First-principles data

HSE06-D3(BJ) on r2SCAN+rVV10 geometries gives SnSSe(Se-Sn-S)/SnSe2 in AbC AbC stacking, SnSSe on top and its atoms listed from the bottom (atomic planes listed from the bottom, A/B/C for anions, layers strained to share one in-plane unit cell) (remark: not checked against measurements) a potential step (top vacuum minus bottom vacuum) of -316.3 mV.

rev-vdW-DF2 gives an antiparallel bilayer of H-WTe2 on PtS2 in AbC AcA stacking (atomic planes listed from the bottom, A/B/C for anions, layers strained to share one in-plane unit cell) (remark: not checked against measurements) a potential step (top vacuum minus bottom vacuum) of 512.9 mV, an interlayer shear phonon frequency with the layers treated as rigid of 20.8 cm^-1 and a rigid-layer breathing mode frequency of 27.3 cm^-1.